Calculated properties

Calculations on the reaction N-SiH2(NHtBu)* + NH2 → N-SiH(NH2)(NHtBu)* + H (ligand's substitution by a radical; following N-H* + SiH2(NHtBu)2 → N-SiH2(NHtBu)* + tBuNH2; the grafted Si is bonded to one NH of the surface) on NH2/NH-terminated β-Si3N4(0001) (6.0 NH2 nm⁻², 6.0 NH nm⁻²) (cell cross-section 1.50 nm² parallel to the surface) with r²SCAN+rVV10 yield a length of the newly formed Si-N bond in the product of 1.74 Å.
With DFT-r2SCAN, we obtain for the (Y_Hf + F_O) complex in ordered Hf0.5Zr0.5O2 (Pc) (0 charge state, polar o-phase, Hf and Zr ordered on alternate (001) planes, O site with O–Hf = 2.04–2.13 Å (×2) and O–Zr = 2.17 Å (×1)) (remark: such values missed their lab check, which had only other elements) an initial-state Zr 3d core-level binding energy shift relative to the pristine crystal for an atom 3.0 Å from the defect center of 0.12 eV.
Calculations on N out-diffusion at the Si-terminated tetragonal WSi2(112) surface (N_sub → N_ads between lowest-energy sites, starting depth ≤ 2.15 Å, weakest-bound of 8 adatoms per cell (9.7 nm⁻²), the rest coadsorbed) with r²SCAN+rVV10 on rescaled rev-vdW-DF2 geometries (remark: not checked against measurements; the layer reconstructs the surface, and other reconstructions may be lower; the highest saddle may be that of a move along the surface) yield an overall activation energy (no ZPE) of 1.11 eV.
Calculations on an O atom (bonded to 1 In and 3 Zn; 3.63 Å from the defect) at interstitial H (charge +1; as a hydroxyl; nearest metals Zn at 2.4 Å, Zn at 2.5 Å, In at 2.6 Å, In at 2.9 Å and Zn at 2.9 Å) in a-In-Zn-O (cation ratio In:Zn = 1:3) with HSE06 on r²SCAN geometries (remark: such values missed their lab check; a learned potential made the glass; includes a lasting rearrangement of the glass; the sign means little, as η is near 1) yield a C_Q (e²qQ/h) of ¹⁷O of 3.50 MHz.
With DFT-r2SCAN, we obtain for Cl on O's site in amorphous In-Ga-Zn oxide (In:Ga:Zn = 1:1:2) (at an O site originally bonded to Ga at 1.88 Å, Zn at 2.02 Å, Zn at 2.07 Å, Zn at 2.08 Å, Fermi level at the conduction band minimum, against ½Cl2 and ½O2) (remark: a learned potential made the glass; not checked against measurements; one site in one model; may include the glass's own relaxation) a defect formation energy, q = +1 of 1.12 eV.
With LAK on r²SCAN geometries, we obtain for a Zn atom (bonded to 3 O and 1 H; to 4 O without the defect; 1.65 Å from the defect) at an O vacancy holding one H (charge -1; as H on metal; the missing O was bonded to 4 Zn; nearest metals Zn at 1.9 Å, Zn at 2.0 Å, Zn at 2.1 Å, Zn at 2.2 Å and Zn at 3.4 Å) in amorphous Ga-Zn oxide (Ga:Zn = 1:5) (remark: such values missed their lab check; a learned potential made the glass; it may ionize in a larger cell; metals trap two of the electrons, and in HSE06 such forms are almost never as stable as charge +1; the sign means little, as η is near 1) an electric quadrupole interaction constant C_Q(⁶⁷Zn) of 14.9 MHz.
With LAK on r²SCAN geometries, we obtain for a Zn atom (bonded to 4 O; 3.94 Å from the defect) at an O vacancy with one H 2.3 Å away (charge -1; as H on metal; the missing O was bonded to 2 In and 2 Zn; the metals nearest to the vacant site are Zn at 1.6 Å, In at 1.8 Å, Zn at 1.9 Å, In at 2.3 Å and Ga at 3.4 Å) in amorphous InGaZnO4 generated with a cooling rate of 270 K/ps (remark: such values missed their lab check; a learned potential made the glass; it may ionize in a larger cell; metals trap two of the electrons, and in HSE06 such forms are almost never as stable as charge +1; the sign means little, as η is near 1) an electric quadrupole interaction constant C_Q(⁶⁷Zn) of -9.6 MHz.
Calculations on Bi_Te in ordered Mg0.75Cd0.25Te (P-43m) (ordered compound, μ_i set to the pure elements) with DFT-HSE06 (remark: not checked against measurements) yield a defect formation energy at the valence band maximum (q = -1) of 3.88 eV.
Calculations on the encounter complex of H2S with Ir(acac)(CO) before the gas-phase oxidative addition forming IrH(acac)(SH)(CO) (singlet; acac: acetylacetonate) with ωB97X-D3(BJ) yield a S–H separation for the bond that undergoes scission in the reaction of 1.35 Å, a S-H Mayer bond order (bond broken by the reaction) of 0.94, a r(Ir–S) for the bond made in the reaction of 2.25 Å, a MBO(Ir–S) for the bond formed during the reaction of 0.90, a r(Ir–H) for the bond made in the reaction of 2.86 Å and a MBO(Ir–H) for the bond formed during the reaction of 0.00.
With DFT-r2SCAN, we obtain for an added Rh atom in NiSi2 (Fm-3m) (kick-out configuration on an Ni site) a QTAIM atomic charge q(Rh) of -1.51 e, a magnetic moment on the Rh atom of 0 μ_B, a relaxation volume of 11.3 Å^3, a d_min(Rh-Si) of 2.41 Å and a d_min(Rh-Ni) of 2.77 Å.
With r²SCAN on HSE06 geometries, we obtain for the (Cu_i + N_O) complex in sapphire (Al2O3) (charge +3, spin 3/2, about C1 symmetry, nucleus: O with 4 Al at 1.85 to 1.98 Å, 2.58 Å from the atom with the most spin) a nuclear quadrupole coupling constant of ¹⁷O of 2.56 MHz and an atomic spin population (Voronoi partitioning) of 0.061 electrons.
With G₀W₀@r²SCAN + r²SCAN relaxation energies, we obtain for Si_S in ordered ZnSe0.25S0.75 (P-43m) (ordered phase of the alloy) (remark: the host's gap may be too narrow; not converged with the cell's size; not checked against measurements) a (−1/−2) defect level above the top of the valence band of 2.70 eV.
Calculations on the (V_Ge + As_Ge) complex in argutite (GeO2) (charge -2, spin 1/2, about C1 symmetry, nucleus: O with 3 Ge at 1.87 to 1.92 Å, 2.65 Å from the atom with the most spin) with DFT-HSE06 yield a spin-up minus spin-down p occupation in the atom's PAW sphere of 0.017 electrons.
With harmonic transition-state theory on optB88-vdW//rev-vdW-DF2, we obtain for the transfer of one chlorine atom from NiCl2* to the surface, leaving NiCl*, on NiAl(110) (Al/Ni-terminated, 5.3 preadsorbed C2H5/nm²) (0.94 nm² of surface per periodic cell) (remark: the same calculation in rev-vdW-DF2 missed its lab check on clean surfaces' barriers; the layer rearranges into a lower form than its reference; the layer has a lower arrangement that the search missed; the saddle has no imaginary mode on a rigid slab; counts from the reactant's rearranged layer; the top may be too high, as its layer is in a higher form than the reactant's) a log10(k_f/s⁻¹) at 200 °C of 9.2, a log10(k_f/s⁻¹) at 300 °C of 9.8 and a log10(k_f/s⁻¹) at 400 °C of 10.3.
Calculations on Si-O bond breaking by acid hydrolysis (H3O⁺, aqueous) in the Si(CH3)(OH)2-OH cluster model of a low-dielectric-constant organosilicate (3 added explicit waters, c(etchant) = 1 mol/L, along the associative path) with ωB97M-V/SMD//B3LYP-D4 (remark: this method missed its lab check; in ωB97M-V/SMD it lies below a neighboring minimum, so is no barrier from that side; probably too high, as the hydronium must stay beside the bond) yield a first transition-state free energy with respect to infinitely separated reactants (silicon–oxygen bond formation and hydrogen transfer, 25 °C) of 71.7 kJ/mol and a Gibbs free energy ΔG at 25 °C of the second transition state, in which the Si–O bond breaks and H is transferred, referenced to infinitely separated reactants of 68.8 kJ/mol.
Calculations on interstitial I in TaN (P-6m2) (most stable site, I takes a site of N and pushes that atom out, I next to 4 N and 6 Ta, host N displaced off the lattice sites, I taken from I2 gas) with r²SCAN+rVV10 on rescaled r²SCAN geometries (remark: not checked against measurements; the small cell strains the interstitial, raising its energy) yield a solution energy without ZPE correction of 15.97 eV and a zero-point-corrected dissolution energy (zero-point term from r²SCAN) of 16.02 eV.
With harmonic transition-state theory on RPBE//rev-vdW-DF2, we obtain for the dissociation of adsorbed CH3CH(CH3)NCHCHNC(CH3)CH3 into adsorbed CH3C(CH3)NCHCH and CH3CH(CH3)N on the Al-terminated Ni2Al3(10-11) surface a log10(k_f/s⁻¹) at 200 °C of 1.8, a log10(k_f/s⁻¹) at 300 °C of 3.8, a log10(k_f/s⁻¹) at 400 °C of 5.2 and a log10 of the reverse rate constant in s⁻¹ at 300 °C, per site at unit coverages of -2.2.
With B3LYP-D4/C-PCM with no outer waters, we obtain for [Zr(H2PO4)2(H2O)6]²⁺(aq) (square antiprismatic, singlet, ligand bound by 2 phosphoryl O, protonated at phosphoryl O ×4; ligand, in any protonation state: phosphate) a bond distance d(O–H) for the H with the most positive atomic charge of 0.974 Å, a ZPE correction of 600.4 kJ/mol and a CN_Zr of 8.
With LAK on r²SCAN geometries, we obtain for an O atom (bonded to 2 In and 2 Zn; 2.92 Å from the defect) at interstitial H (charge +1; as a hydroxyl; nearest metals Zn at 2.4 Å, Zn at 2.5 Å, Zn at 2.5 Å, In at 2.6 Å and In at 3.0 Å) in amorphous In-Ga-Zn oxide (In:Ga:Zn = 2:1:2) (remark: such values missed their lab check; a learned potential made the glass; includes a lasting rearrangement of the glass) a C_Q (e²qQ/h) of ¹⁷O of 1.87 MHz.
With TASK on r²SCAN geometries, we obtain for phosphorus-doped P6₃mc GaN with 1.39% substitution on the nitrogen sublattice (6.1×10²⁰ dopant atoms/cm³) (periodic dopants in charge state q = 0, undoped lattice parameters from r2SCAN, w/o SOC) (remark: not checked against measurements) a doping-induced shift of the lowest sublevel of the split valence band edge of -0.154 eV, a Bloch spectral weight of the lowest level of the split VBM of 31 %, a change in energy with doping of the next-to-lowest level arising from valence band edge splitting of 0.153 eV and a spectral weight carried by the second-lowest component of the split valence band maximum of 63 %.
Calculations on Pd_Ba in rhombohedral BaTiO3 with DFT-r2SCAN (remark: the spin is unsure) yield a Pd site-projected magnetic moment inside the PAW augmentation sphere, defect charge -1 of 0.80 μ_B.
Calculations on an O atom (bonded to 1 In and 2 Ga; 2.84 Å from the defect) at an O vacancy holding one H (charge +1; as H on metal; the missing O was bonded to 1 In and 2 Ga; nearest metals Ga at 1.7 Å, In at 2.0 Å, Ga at 2.6 Å, Ga at 3.3 Å and In at 3.4 Å) in amorphous In-Ga oxide (In:Ga = 1:2) with HSE06 on r²SCAN geometries (remark: such values missed their lab check; a learned potential made the glass) yield a C_Q (e²qQ/h) of ¹⁷O of 5.58 MHz.
Calculations on the gas-phase formation of Mo(PH2)Cl3 and HCl from MoCl4 and PH3 by protonolysis with transition-state theory with Eckart tunneling on ωB97M-V//ωB97X-D3(BJ) (remark: this method missed its lab check on rates) yield a high-pressure-limit log₁₀(reaction efficiency per collision) at 100 °C of -17.0, a high-pressure-limit log₁₀(reaction efficiency per collision) at 200 °C of -14.3, a high-pressure-limit log₁₀(reaction efficiency per collision) at 300 °C of -12.4 and a high-pressure-limit log₁₀(reaction efficiency per collision) at 400 °C of -11.0.
With r²SCAN+rVV10//rev-vdW-DF2, we obtain for the reaction Ru(CH2CHCHCH2)(PhEt)* → Ru(cyclo[C(CHCH3)CHCHCHCHCH])(CH2CHCHCH2)* + H* on Ru(0001) precovered with 7.5 O per nm² (1.59 nm² cell, PhEt: ethylbenzene) (remark: the same calculation in rev-vdW-DF2 missed its lab check on clean surfaces' barriers) an E_a,app (from the gas-phase reactant) of -2.51 eV and a transition-state energy relative to that on the clean surface, both referenced to the gas phase of 0.93 eV.
Calculations on a tetragonal P4mm BaTiO3(001) ferroelectric capacitor with Pt(001) electrodes under short-circuit boundary conditions (17-cation-plane film, BaO-ended, fcc Pt epitaxially strained to the film, abrupt interfaces, one polar domain, outermost cation layer at the top interface 100 % Pb) with PBEsol with a finer k-mesh on r²SCAN+rVV10 geometries (remark: not checked against measurements) yield a net energy change on reversing the polarization from down to up of 0.35 J/m2.
With DFT-r2SCAN, we obtain for Ca on Y's site next to a vacancy of O in cubic Y2O3 (Ia-3) (charge -1, on the Y site with 6 O at 2.28 Å, atom: O with 3 Y at 2.21 to 2.30 Å and 1 Ca at 2.37 Å, 2.4 Å from the defect) (remark: leaves out electrons in basins with no nucleus) an O Bader charge q (ground state) of -1.47 e and a shift in the QTAIM atomic charge of O from its value in the defect-free crystal of 0.00 e.
Calculations on a C atom (in C5HF6O2; bonded to 3 F and C; C-F 1.32 to 1.35 Å, C-C 1.55 Å) of reacted hexafluoroacetylacetone (enol) (split into C5HF6O2 (on In) and H (on O)) on hydroxylated bixbyite In2O3(111), with 3.4 bridging OH per nm² (coverage 0.56 per nm²) with r²SCAN ΔSCF on r²SCAN+rVV10 geometries (remark: not checked against measurements; other products may be lower) yield an initial-state part of the C 1s shift (relative to C bonded to 3 F and C in gaseous Hhfac, 1.34, 1.34, 1.34 and 1.52 Å from its heavy neighbours) of -1.13 eV.
Calculations on a Zn atom (bonded to 4 O at 1.93 to 1.96 Å) in amorphous multicomponent oxide with In, Ga and Zn cations in a mole ratio of 2:3:1 (pristine, quenched model 4) with DFT-r2SCAN (remark: such values missed their lab check; a learned potential made the glass) yield an electric quadrupole interaction constant C_Q(⁶⁷Zn) of 15.4 MHz and an electric-field-gradient (EFG) asymmetry η of 0.77.
With r²SCAN ΔSCF, we obtain for a Ga atom (neighbours O at 1.81, 1.87 and 1.87 Å; H at 1.56 Å; nearest metal Ga at 3.04 Å; 1.56 Å from the defect) at an O vacancy holding one H (charge -1; as H on metal; the missing O was bonded to 2 In and 2 Ga; nearest metals Ga at 1.8 Å, In at 2.3 Å, In at 2.6 Å, Ga at 3.4 Å and Ga at 3.5 Å) in a-In-Ga-O (cation ratio In:Ga = 3:1) (remark: not checked against measurements; a learned potential made the glass; the structure isn't a minimum in HSE06; it may ionize in a larger cell; metals trap two of the electrons, and in HSE06 such forms are almost never as stable as charge +1; includes a lasting rearrangement of the glass; without the cell's charged background, about 0.2 eV higher per unit of positive charge) a core-electron binding energy shift ΔCEBE of Ga 2p from the Ga mean in the defect-free film of -0.15 eV.
Calculations on the (V_C + Al_Si) complex in 4H-SiC (hexagonal C site plus cubic (k) Si site, M(q = 0) = 1 μ_B, M(q = -1) = 0 μ_B) with DFT-r2SCAN (remark: the spin is unsure; such energies were too low in their lab check) yield a vertical emission energy for radiative electron capture at charge state 0 of 0.08 eV, a vertical defect-to-conduction-band transition energy, initial charge -1 of 1.07 eV, a classical (Franck-Condon) emission energy for radiative hole capture at charge -1 of 1.54 eV and an E_abs for hole photoemission to the valence band from q = 0 (vertical) of 2.53 eV.
Calculations on the (Si_Zr + Si_Zr) complex in baddeleyite (ZrO2) (charge +1, C1 symmetry, local vibrational mode: the highest of 3, mainly a stretch of O-Si) with PBEsol at r²SCAN's lattice (remark: its lab check passed, but had no case like this) yield a harmonic vibrational frequency (72-site supercell, single k-point) of 887 cm^-1.
Calculations on Zn on La's site in hexagonal La2O3 (P-3m1) (charge +2, spin 3/2, about C3v symmetry, nucleus: La with 7 O at 2.34 to 2.76 Å, 2.75 Å from the atom with the most spin, mean of 3 alike) with r²SCAN on HSE06 geometries (remark: a lower, rearranged state exists; the ground state is unsure) yield an atomic spin population (Voronoi partitioning) of -0.012 electrons.